Formula & Space group & Case & Functional & Remark & Result \\
\hline
extra O atom at an interstitial site near the amorphous HfO2/amorphous In2O3 interface & - & layer: amorphous In2O3, distance from interface 1: 1.4 Å, bonded atoms: 2 In + 1 O (charge +2), 4 In (charge -2) & HISS & one site in one model; the glass itself may hold the carrier; not converged with the cell's size; the same calculation in HSE06 missed its lab check & ε(0/-2) − E_VBM, a-In2O3 2.25 eV \\
bixbyite In2O3 & Ia-3 & Ag on In's site, charge +1, spin 1/2, on the In site with 6 O at a mean 2.18 Å, about Ci symmetry, nucleus: O with 1 Ag at 2.04 Å and 3 In at 2.21 to 2.26 Å, 2.04 Å from the atom with the most spin, mean of 4 alike & DD-PBE0 on HSE06 geometries & - & ¹⁷O A_iso -9.23 MHz; ¹⁷O dipolar hyperfine coupling T (A∥ = a_iso + 2T) -6.61 MHz; ¹⁷O quadrupole coupling constant -7.47 MHz; net unpaired spin inside the atomic Voronoi polyhedron 0.035 electrons \\